{"formula": "InOsOCl₄", "sg": "C2/m, no. 12", "xc": "HSE", "remark": "doubtful: it includes the strain energy of another functional's geometry", "energy of formation [eV/atom]": -0.71}
{"formula": "Al₆CoRu₅", "sg": "P4/mmm, no. 123", "xc": "PET-OMat-S (machine-learned potential)", "energy of formation [eV/atom]": -0.62}
{"formula": "ZnHfO3", "sg": "R3c", "xc": "HSE", "remark": "doubtful: it includes the strain energy of another functional's geometry", "energy of formation [eV/atom]": -2.73}
{"formula": "RhAcH₆", "sg": "R3̄m, no. 166", "xc": "GGA-PBEsol", "energy of formation [eV/atom]": -0.54}
{"formula": "B2 TlMg", "xc": "r²SCAN", "energy of formation [eV/atom]": -0.03, "experiment": "formation enthalpy -12 kcal/mol (298 K)"}
{"formula": "AuPt", "sg": "P6₃/mmc, no. 194", "xc": "RPA@r²SCAN", "energy of formation [eV/atom]": 0.03}
{"formula": "K₂SiH₆", "sg": "Fm3̄m, no. 225", "xc": "RPA@r²SCAN", "energy of formation [eV/atom]": -0.23}
{"formula": "Au₂MoTa₃", "sg": "Amm2, no. 38", "xc": "PET-OMat-S (machine-learned potential)", "energy of formation [eV/atom]": -0.07}
{"formula": "ordered Mg₀.₂₅Cd₀.₇₅O", "sg": "P4̄3m, no. 215", "xc": "HSE", "remark": "doubtful: it includes the strain energy of another functional's geometry", "energy of formation [eV/atom]": -1.44}
{"formula": "Pd₂V₂Hf", "sg": "Cmcm, no. 63", "xc": "GGA-PBEsol", "energy of formation [eV/atom]": -0.27}
{"formula": "Sb₂Te₅", "sg": "Fdd2, no. 43", "xc": "BLYP", "energy of formation [eV/atom]": -0.01}
{"formula": "TiHf₂Se₆", "sg": "C2/m, no. 12", "xc": "LAK", "remark": "doubtful: it includes the strain energy of another functional's geometry", "energy of formation [eV/atom]": -1.37}
{"formula": "Mo₂TiWS₈", "sg": "P6̄m2, no. 187", "xc": "r²SCAN+D3(BJ)", "energy of formation [eV/atom]": -1.13}
{"formula": "Mg7ZnSi4", "sg": "P-43m", "xc": "HSE", "energy of formation [eV/atom]": -0.14}
{"formula": "SnInSb₂", "sg": "R3̄m, no. 166", "xc": "LDA", "remark": "doubtful: it includes the strain energy of another functional's geometry", "energy of formation [eV/atom]": -0.01}
{"formula": "In₂Ti₂N", "sg": "R3̄m, no. 166", "xc": "r²SCAN+D3(BJ)-ATM", "energy of formation [eV/atom]": -0.97}